Calculated properties

Compound & Symmetry & Method & Result \\
\hline
MgHg3S2SeTe & #8 & DFT-PBEsol & calculated E_g 0.0 eV \\
ReWSe3Te & P3m1 & rVV10 & density of states N(E) averaged over approximately E_F ± 0.2 eV 0.496 states/eV per atom; Hill-averaged shear modulus G_H 26.69 GPa; VRH Young's modulus 66.96 GPa; c11 126.1 GPa; c12 21.46 GPa; c13 22.55 GPa \\